First-principles data

PBEsol predicts that orthorhombic CaMgHfGe₂ in Cmmm, No. 65 (biaxially strained by -1% in the (001) plane) has a first-shell Ca bond distance (max.) of 3.250 angstrom and a strain component in the direction normal to (001) of 0.731 %.

PBEsol gives orthorhombic calcium magnesium silicide (CaMgSi) in Pnma, No. 62 (biaxially strained by -0.75% in the (001) plane) a first-shell Ca bond distance (max.) of 3.436 angstrom and a strain component in the direction normal to (001) of 0.484 %.

PBEsol gives orthorhombic CaYb in Pmmn, No. 59 (-0.75% [100] uniaxial strain) a first-shell Ca bond distance (max.) of 3.823 angstrom and a mean strain normal to the load axis of 0.238 %.

PBEsol predicts that orthorhombic dicalcium silicide has a first-shell Ca bond distance (max.) of 3.210 angstrom.

PBEsol predicts that orthorhombic CaZn₄Cu in Cmmm, No. 65 has a first-shell Ca bond distance (max.) of 3.349 angstrom.

r2SCAN gives monoclinic CaZrPd₄P₄ in C2/m, No. 12 (biaxially strained by +1% in the (100) plane) a first-shell Ca bond distance (max.) of 3.203 angstrom and a strain component in the direction normal to (100) of -1.115 %.

PBE gives orthorhombic Li₂Ca₂SbAs in Pmm2, No. 25 (+1.2% [100] uniaxial strain) a first-shell Ca bond distance (max.) of 3.478 angstrom and a mean strain normal to the load axis of -0.122 %.

PBEsol gives CaZn2NSb in Pmmm a first-shell Ca bond distance (max.) of 2.467 angstrom.

PBEsol gives orthorhombic CaZn₂ in Imma, No. 74 (external pressure of 1 GPa) a first-shell Ca bond distance (max.) of 3.680 angstrom and a volumetric change of -1.844 %.

PBE predicts that orthorhombic BaCaCu₂O₄ in Amm2, No. 38 has a first-shell Ca bond distance (max.) of 2.751 angstrom.

PBEsol predicts that monoclinic Ca₅CdO₆ in Cm, No. 8 (+1.5% [100] uniaxial strain) has a first-shell Ca bond distance (max.) of 2.416 angstrom and a mean strain normal to the load axis of -0.447 %.

PBEsol predicts that orthorhombic BaCaAu₂Si₂ in Pmm2, No. 25 (-4.5% [001] uniaxial strain) has a first-shell Ca bond distance (max.) of 3.416 angstrom and a mean strain normal to the load axis of 1.901 %.